NbNiPt2 (I-4m2, #119)
functional: hybrid DFT (HSE06)
remark: without LO-TO splitting
top zone-centre optical mode: 203 1/cm

Ga2Se5 (I4/m, #87)
functional: HLE17
calculated VBM–CBM gap: 1.99 eV

CdBeZn2S4 (R3m)
functional: PET-OMat-S (machine-learned potential)
G_VRH: 29.12 GPa
VRH-averaged elastic modulus E: 76.26 GPa
C11: 104.3 GPa
C12: 43.90 GPa
C13: 41.36 GPa
C33: 142.7 GPa

Ga6P3SbAs2 (Cm)
functional: hybrid DFT (HSE06)
formation energy per atom: -0.41 eV atom⁻¹

Mg8NiRh3 (C2/m, #12)
functional: DFT-PBEsol
polycrystalline longitudinal sound velocity: 5.162 km/s
polycrystalline shear wave velocity: 3.058 km/s
ΘD (elastic): 393.9 K

MoPt2-type Pt2W
functional: PET-OMAD-S (machine-learned potential)
remark: without LO-TO splitting
top zone-centre optical mode: 188 1/cm

Ag2Bi2LaSr (P-3m1, #164)
functional: DFT (r2SCAN)
average DOS within approximately ±0.2 eV of the Fermi level: 0.397 states/eV per atom

Al3Ta (Pm-3m, #221)
functional: PET-OMAD-S (machine-learned potential)
G_VRH: 41.24 GPa
VRH-averaged elastic modulus E: 111.1 GPa
C11: 146.4 GPa
C12: 108.4 GPa
C44: 68.76 GPa
Poisson's ratio from the Hill-averaged bulk and shear moduli: 0.347

AsCdGaS (R3m, #160)
functional: rSCAN
remark: doubtful: it includes the strain energy of another functional's geometry
formation energy per atom: -0.63 eV atom⁻¹

SeTe5Zr3 (P3m1, #156), -0.8% biaxial strain parallel to (0001)
functional: mBEEF
average DOS within approximately ±0.2 eV of the Fermi level: 0.221 states/eV per atom

N2OTaY (Fmm2, #42)
functional: DFT (r2SCAN)
formation energy per atom: -2.14 eV atom⁻¹

Ba2Br6KNa (R3, #146), -0.75% biaxial strain parallel to (0001)
functional: HISS
calculated lowest direct band-gap energy E_dir: 6.248 eV

HfN4TaZr2 (P3m1, #156)
functional: DFT (LDA)
volume: 11.0 Å³ per atom

HfO8SiSn2 (I-4m2, #119)
functional: DFT (r2SCAN)
effective mass of electrons: 0.34 m_e

HfTa5Sn2 (P-4m2)
functional: DFT-PBEsol
calculated VBM–CBM gap: 0.00 eV

Nb4Co3Ir5 (P2/m)
functional: hybrid DFT (HSE06)
average DOS within approximately ±0.4 eV of the Fermi level: 0.595 states/eV per atom
near-EF spin polarization: -6.49 %
maximum site-projected spin moment: 2.157 μ_B

Be2S3Se2Zn3 (R3m, #160)
functional: DFT (r2SCAN)
remark: doubtful
c-axis component of the lattice thermal conductivity tensor at 300 K: 11.32 W m-1 K-1

InMgZr2 (Cmmm, #65)
functional: DFT (r2SCAN)
calculated density: 6.083 g/cm³
mean nearest-neighbour (NN) spacing: 3.114 Å
unit cell dimension a: 6.228 Å
unit-cell edge length b: 8.945 Å
c-axis length: 3.152 Å
avg. NN distance at the Mg site (12 neighbors): 3.143 Å

BaCdCl6Sr (Imm2, #44)
functional: DFT (r2SCAN)
minimum optical phonon frequency ω_min at the Γ point (imaginary modes negative): -55.33 1/cm
orientationally averaged electronic relative permittivity εr,∞: 3.112
polarization-averaged long-wavelength refractive index: 1.764

HfNi5 (Cmmm)
functional: DFT-PBEsol
formation energy per atom: -0.30 eV atom⁻¹

C5MoSi3W (R3m, #160)
functional: DFT-PBEsol
formation energy per atom: 0.20 eV atom⁻¹

MnSiO3 (R-3), on the lattice of MnGeO3
functional: optB88-vdW
magnetic moment per atom: 0.00 μB/atom

B5N3Sb2 (Imm2, #44)
functional: PET-OMAD-S (machine-learned potential)
remark: without LO-TO splitting
top zone-centre optical mode: 1135 1/cm

BaNi2Pt3 (P6/mmm, #191)
functional: PBEsol+DMFT
largest paramagnetic-state d-shell local moment at long times: 0.414 μ_B
largest instantaneous d-shell moment m_inst: 1.029 μ_B
quasiparticle mass renormalization: 1.973

AsCd2P3Si2 (C2, #5)
functional: DFT (LDA)
volume: 21.0 Å³ per atom

HgZnS2 (Pna21), +2% biaxial strain in the (001) plane
functional: DFT (r2SCAN)
calculated lowest direct band-gap energy E_dir: 1.065 eV

PdPtW (Cmcm, #63), +2.4% biaxial strain parallel to (100)
functional: DFT-PBEsol
remark: without LO-TO splitting
top zone-centre optical mode: 211 1/cm

AsTiZr (I4/mmm, #139), under an applied pressure of 5 GPa
functional: hybrid DFT (HSE06)
volume: 16.9 Å³ per atom

InMgScSi (Pmmm, #47)
functional: OFR2
calculated VBM–CBM gap: 0.00 eV

AlBLi2Se4 (I-4, #82)
functional: r²SCAN+D4
volume: 20.3 Å³ per atom

AuTe2Ti6 (P-62m, #189)
functional: DFT-PBEsol
resistivity ρ at 300 K: 62.2 μΩ·cm

H6NaOsSc (F-43m, #216)
functional: DFT-PBEsol
formation energy per atom: -0.47 eV atom⁻¹